Ru diffusion along the Σ3 (112)[1-10] symmetric tilt grain boundary in fcc Cu by RPBE (remark: the same calculation in r2SCAN missed its lab check) => activation energy including any defect formation (along [1-10]) 1.27 eV, activation energy including any defect formation (along [11-1]) 1.62 eV
platinum diffusion in the Ir lattice by r²SCAN (remark: this method missed its lab check) => activation energy including any defect formation 4.16 eV
selenium diffusion in the Rh lattice by r²SCAN (remark: this method missed its lab check) => activation energy including any defect formation 2.62 eV
Nb diffusion along the [1-100] symmetric tilt boundary with a (11-22) boundary plane in hcp Ru by RPBE (remark: the same calculation in r2SCAN missed its lab check) => activation energy including any defect formation (along [1-100]) 3.93 eV, activation energy including any defect formation (along [11-2-3]) 3.42 eV, activation energy in the easiest direction minus the bulk's -1.30 eV, activation energy in the easiest direction minus the bulk's, plus the segregation energy -1.62 eV